| formula | system | method | remark | segregation energy of Ce from the film's middle, negative if favorable [eV per Ce] |
|---|---|---|---|---|
| a free-standing (001) film of 6 cation layers cut from polar orthorhombic (Pca21) Hf0.5Zr0.5O2 | polar axis c, Hf and Zr in alternate planes, 1×2 cell, with 2 × (OH⁻ added on the positive face and H⁺ added on the negative face), doped with 1 Ce for Hf per 53 Å² cell, dopants in the outermost cation layer at the polarization's positive face | LDA on r2SCAN+rVV10 geometries | the same calculation in r2SCAN+rVV10 missed its lab check | -0.639 |
| m-ZrO₂ (-111) slab in vacuum (P21/c, 6 cation layers) | unpassivated, 1 Ce on Zr sites per 44 Å² surface cell, dopants in the top cation layer | PBEsol on r2SCAN+rVV10 geometries | the same calculation in r2SCAN+rVV10 missed its lab check | -0.873 |